monoclinic zirconium(IV) oxide (P2_1/c), tantalum substituting for zirconium, charge 0, spin 1/2, about C1 symmetry, nucleus: Zr with 7 O at 2.05 to 2.28 Å, 3.44 Å from the atom with the most spin by DD-PBE0 on HSE06 geometries (remark: not checked against measurements) => CQ(⁹¹Zr) -23.1 MHz